Ba8La in I4/mmm
functional: MACE-MPA-0 (machine-learned potential)
lowest optical phonon frequency at Γ (imaginary shown as negative): 34.51 cm⁻¹

CsK2Au2 in Cmc21
functional: PET-MAD-S 1.6 (machine-learned potential)
lowest optical phonon frequency at Γ (imaginary shown as negative): 24.22 cm⁻¹

SrZn2GeSi in I4mm
functional: PET-OMAD-S (machine-learned potential)
lowest optical phonon frequency at Γ (imaginary shown as negative): -33.41 cm⁻¹

VCu2 in I4/mmm
functional: PBEsol
lowest optical phonon frequency at Γ (imaginary shown as negative): 160.0 cm⁻¹

CaZrIr2Al in I-4m2
functional: PBEsol
lowest optical phonon frequency at Γ (imaginary shown as negative): 103.5 cm⁻¹

MnNi2Zn in I4/mmm
functional: PET-OMat-S (machine-learned potential)
lowest optical phonon frequency at Γ (imaginary shown as negative): 179.9 cm⁻¹

AuAg2In in P-3m1
functional: PET-OMat-S (machine-learned potential)
lowest optical phonon frequency at Γ (imaginary shown as negative): 51.04 cm⁻¹

RhPd2Cu5 in I4/mmm
functional: PET-MAD-S 1.6 (machine-learned potential)
lowest optical phonon frequency at Γ (imaginary shown as negative): 114.7 cm⁻¹

Zr2AuAg in P4mm
functional: PBEsol
lowest optical phonon frequency at Γ (imaginary shown as negative): 109.5 cm⁻¹

Ca2CdI6 in P-31m
functional: rVV10
lowest optical phonon frequency at Γ (imaginary shown as negative): 36.03 cm⁻¹

Ta5W4Pd in P4/mmm
functional: PBEsol
lowest optical phonon frequency at Γ (imaginary shown as negative): 41.94 cm⁻¹

MnCuGa in P-6m2
functional: PBEsol
lowest optical phonon frequency at Γ (imaginary shown as negative): 60.59 cm⁻¹

Pd3Cu7 in C2/m
functional: MACE-MPA-0 (machine-learned potential)
lowest optical phonon frequency at Γ (imaginary shown as negative): 76.71 cm⁻¹

ScZr2Bi in Cmcm
functional: PBEsol
lowest optical phonon frequency at Γ (imaginary shown as negative): 47.66 cm⁻¹

Ti5NiGa4 in P4/mmm
functional: PBEsol
lowest optical phonon frequency at Γ (imaginary shown as negative): 66.50 cm⁻¹

MgRhNiIn in F-43m
functional: PBEsol
lowest optical phonon frequency at Γ (imaginary shown as negative): 146.8 cm⁻¹

KNi2Sb2P2 in Immm
functional: PBEsol
lowest optical phonon frequency at Γ (imaginary shown as negative): 60.58 cm⁻¹

V3W3Mo in P-1
functional: MACE-MPA-0 (machine-learned potential)
lowest optical phonon frequency at Γ (imaginary shown as negative): 125.4 cm⁻¹

Ti3Ge in Cmcm
functional: MACE-MPA-0 (machine-learned potential)
lowest optical phonon frequency at Γ (imaginary shown as negative): 108.2 cm⁻¹

MgSc2Hf in R-3m
functional: PBEsol
lowest optical phonon frequency at Γ (imaginary shown as negative): 75.35 cm⁻¹

BaMg3Ga2 in C2/m
functional: MACE-MPA-0 (machine-learned potential)
lowest optical phonon frequency at Γ (imaginary shown as negative): 57.89 cm⁻¹

IrZnGa in P-62m
functional: PET-OMAD-S (machine-learned potential)
lowest optical phonon frequency at Γ (imaginary shown as negative): 62.37 cm⁻¹

WPd3Cu2 in P4/mmm
functional: MACE-MPA-0 (machine-learned potential)
lowest optical phonon frequency at Γ (imaginary shown as negative): 73.53 cm⁻¹

InAu2SnBi in C2/m
functional: PBEsol
lowest optical phonon frequency at Γ (imaginary shown as negative): 17.27 cm⁻¹

Mo2Se3Te in Pm
functional: rVV10
lowest optical phonon frequency at Γ (imaginary shown as negative): 97.37 cm⁻¹

Na3LuCl6 in R-3
functional: PBEsol
lowest optical phonon frequency at Γ (imaginary shown as negative): 73.25 cm⁻¹
one-third of the trace of the high-frequency dielectric tensor: 2.712
polarization-averaged long-wavelength refractive index: 1.647
birefringence n∥ − n⊥ relative to the optic axis: 0.040

TiRhAs in F-43m
functional: SevenNet-0 (machine-learned potential)
lowest optical phonon frequency at Γ (imaginary shown as negative): 151.4 cm⁻¹

RuRhNi2 in I-4m2
functional: PET-OMat-S (machine-learned potential)
lowest optical phonon frequency at Γ (imaginary shown as negative): 179.1 cm⁻¹

Ti2FeCoSb2 in I-42d
functional: PET-OMat-S (machine-learned potential)
lowest optical phonon frequency at Γ (imaginary shown as negative): 93.84 cm⁻¹

MgHg4SeTe4 in Imm2
functional: PET-MAD-S 1.6 (machine-learned potential)
lowest optical phonon frequency at Γ (imaginary shown as negative): 17.87 cm⁻¹

VNiGa in P-6m2
functional: MACE-MPA-0 (machine-learned potential)
lowest optical phonon frequency at Γ (imaginary shown as negative): 36.14 cm⁻¹

CoPt5 in P4/mmm
functional: EAM (force field)
lowest optical phonon frequency at Γ (imaginary shown as negative): 55.95 cm⁻¹